First-principles data

formula	functional	remark	ΔE_elec of reaction [eV]	ΔG_rxn (200 °C, each gas at 1 bar) [eV]	ΔG_rxn (300 °C, each gas at 1 bar) [eV]	ΔG_rxn (400 °C, each gas at 1 bar) [eV]
Rh(CH2CHCH2)3(g) + 9 O2(g) → Rh(s) + 9 CO2(g) + (15/2) H2(g)	r²SCAN+rVV10//rev-vdW-DF2	this method missed its lab check, putting depositions too far uphill	-35.28	-39.76	-40.47	-41.21